1. ZrIrSi (Pnma): r²SCAN mean density of states in a window of roughly ±0.4 eV centred on EF 0.501 states/eV per atom, G_Hill 120.0 GPa, Hill-averaged Young's modulus 303.7 GPa, ν_VRH 0.265, vL (polycrystal) 5.907 km s⁻¹, S-wave velocity of the polycrystalline material 3.341 km s⁻¹
2. tetragonal Ge3Np (#123): GGA-PBEsol mean density of states in a window of roughly ±0.4 eV centred on EF 1.367 states/eV per atom, largest local magnetic moment (spin contribution) 2.971 μ_B
3. monoclinic O5TaW (#15): MS2 mean density of states in a window of roughly ±0.4 eV centred on EF 0.321 states/eV per atom
4. tetragonal CuFe2Ru9 (#123): PBEsol+SOC mean density of states in a window of roughly ±0.4 eV centred on EF 1.165 states/eV per atom, largest local magnetic moment (spin contribution) 0.955 μ_B, largest magnitude of the atomic orbital moment μL 0.035 μ_B
5. orthorhombic AlFe14Sn (#65), +1% biaxial strain in the (010) plane: GGA-PBEsol mean density of states in a window of roughly ±0.4 eV centred on EF 0.938 states/eV per atom, spin polarisation of the electronic states near the Fermi level -3.97 %, largest local magnetic moment (spin contribution) 2.391 μ_B, ΔE vs. the undeformed cell 2.284 meV atom⁻¹, mean in-plane stress σ∥ (positive = tensile) 3.313 GPa
6. Zr4S4Se3Te (P3m1): DFT-LDA mean density of states in a window of roughly ±0.4 eV centred on EF 0.214 states/eV per atom
7. VFe4AlSi2 (R3m), -2.4% uniaxial strain along [0001], other dimensions held: GGA-PBEsol mean density of states in a window of roughly ±0.4 eV centred on EF 0.478 states/eV per atom, ΔE vs. the undeformed cell 9.318 meV atom⁻¹, uniaxial stress σ (positive in tension) -12.02 GPa
8. monoclinic SeTa2 (#12): GGA-PBEsol mean density of states in a window of roughly ±0.4 eV centred on EF 0.515 states/eV per atom
9. orthorhombic CoGe2IrTa2 (#26), +2.4% biaxial strain in the (100) plane: r2SCAN-L (remark: doubtful: the average over energy may be far from the value at the Fermi level itself, and can even change the other way) mean density of states in a window of roughly ±0.4 eV centred on EF 0.431 states/eV per atom
10. orthorhombic IrO4Ti (#47): optB88-vdW mean density of states in a window of roughly ±0.4 eV centred on EF 0.319 states/eV per atom
11. tetragonal GaMn2Zn (#139): HSE mean density of states in a window of roughly ±0.4 eV centred on EF 0.409 states/eV per atom, largest local magnetic moment (spin contribution) 3.619 μ_B
12. rhombohedral Au4In3Sb2Sn3 (#160), -0.5% biaxial strain in the (0001) plane: GGA-PBEsol mean density of states in a window of roughly ±0.4 eV centred on EF 0.429 states/eV per atom, ΔE vs. the undeformed cell 0.100 meV atom⁻¹, mean in-plane stress σ∥ (positive = tensile) -0.226 GPa
13. cubic AgS4Zn2 (#227): TM mean density of states in a window of roughly ±0.4 eV centred on EF 0.858 states/eV per atom
14. Mg2Mo4NiRh5 (I4/mmm), -1% biaxial strain in the (001) plane: r²SCAN mean density of states in a window of roughly ±0.4 eV centred on EF 0.625 states/eV per atom, mean in-plane stress σ∥ (positive = tensile) -3.696 GPa
15. TiCo2Ge (Pm-3m): r2SCAN+rVV10 mean density of states in a window of roughly ±0.4 eV centred on EF 0.356 states/eV per atom, spin polarisation of the electronic states near the Fermi level 80.01 %, largest local magnetic moment (spin contribution) 1.199 μ_B
16. TaWS2Se2 (P-3m1): DFT-LDA mean density of states in a window of roughly ±0.4 eV centred on EF 0.345 states/eV per atom
17. orthorhombic BBiCu2Se4 (#40): GGA-PBEsol mean density of states in a window of roughly ±0.4 eV centred on EF 0.207 states/eV per atom
18. trigonal FeO6OsSr (#162): SOGGA11 (remark: not the ground state) mean density of states in a window of roughly ±0.4 eV centred on EF 0.468 states/eV per atom, spin polarisation of the electronic states near the Fermi level -17.79 %, largest local magnetic moment (spin contribution) 2.129 μ_B
19. monoclinic SSe3TiW (#12), at 2 GPa: rev-vdW-DF2 mean density of states in a window of roughly ±0.4 eV centred on EF 0.616 states/eV per atom
20. Ti3VS3Se5 (P3m1), +3% uniaxial strain along [1-100]: rev-vdW-DF2 mean density of states in a window of roughly ±0.4 eV centred on EF 0.520 states/eV per atom, spin polarisation of the electronic states near the Fermi level -9.21 %, largest local magnetic moment (spin contribution) 0.718 μ_B, ΔE vs. the undeformed cell 6.413 meV atom⁻¹, uniaxial stress σ (positive in tension) 3.423 GPa
21. rhombohedral Ba4IrS6 (#167): HLE17 mean density of states in a window of roughly ±0.4 eV centred on EF 0.726 states/eV per atom
22. orthorhombic MoS4Sn (#51), +1.6% biaxial strain in the (010) plane, other dimensions held: optB88-vdW mean density of states in a window of roughly ±0.4 eV centred on EF 0.364 states/eV per atom
23. hexagonal Ca5Ir3S12 (#189), +1.6% uniaxial strain along [1-100]: vdW-DF3-opt1 mean density of states in a window of roughly ±0.4 eV centred on EF 0.677 states/eV per atom
24. orthorhombic S2Sc4Te (#63), +0.5% biaxial strain in the (010) plane: r²SCAN mean density of states in a window of roughly ±0.4 eV centred on EF 0.576 states/eV per atom, ΔE vs. the undeformed cell 0.368 meV atom⁻¹, mean in-plane stress σ∥ (positive = tensile) 0.582 GPa
25. orthorhombic Cr6HfN8Zr (#69), on the lattice of HfZrTi6N8: OFR2 mean density of states in a window of roughly ±0.4 eV centred on EF 0.248 states/eV per atom, spin polarisation of the electronic states near the Fermi level 10.70 %, largest local magnetic moment (spin contribution) 2.805 μ_B
26. tetragonal AuNiPtZn (#123), spins ferromagnetic: LAK mean density of states in a window of roughly ±0.4 eV centred on EF 0.615 states/eV per atom, spin polarisation of the electronic states near the Fermi level -58.23 %, largest local magnetic moment (spin contribution) 0.709 μ_B
27. rhombohedral N8Ti3Y5 (#166), +0.8% uniaxial strain along [1-100]: DFT-LDA mean density of states in a window of roughly ±0.4 eV centred on EF 0.282 states/eV per atom
28. orthorhombic Ir3Ta (#59): HSE mean density of states in a window of roughly ±0.4 eV centred on EF 0.426 states/eV per atom, G_Hill 207.1 GPa, Hill-averaged Young's modulus 521.1 GPa, ω_max(Γ) of the simulation cell 197.0 cm^-1, ν_VRH 0.258, vL (polycrystal) 5.449 km s⁻¹
29. Pd8Se7S (P1), at 4.5 GPa: r²SCAN (remark: doubtful: the average over energy may be far from the value at the Fermi level itself, and can even change the other way) mean density of states in a window of roughly ±0.4 eV centred on EF 0.303 states/eV per atom
30. orthorhombic Co3HfTa2Zn6 (#35): HSE mean density of states in a window of roughly ±0.4 eV centred on EF 0.384 states/eV per atom
31. hexagonal AuGaNb (#187), on the lattice of ZrAuGa: r²SCAN mean density of states in a window of roughly ±0.4 eV centred on EF 0.762 states/eV per atom
32. tetragonal FeLi2Ni9 (#123): GGA-PBEsol mean density of states in a window of roughly ±0.4 eV centred on EF 1.081 states/eV per atom, spin polarisation of the electronic states near the Fermi level -43.45 %, largest local magnetic moment (spin contribution) 2.671 μ_B